DFT results

DFT (r2SCAN) gives tetragonal CaLaFe$_{4}$Si$_{4}$ (P4/mmm) a density ρ of 5.427 g cm⁻³, a mean nearest-neighbour distance of 2.430 angstrom, a unit cell dimension a of 4.007 angstrom, a c-axis length of 9.810 angstrom and an average of the 4 shortest interatomic distances from the Si site of 2.248 angstrom.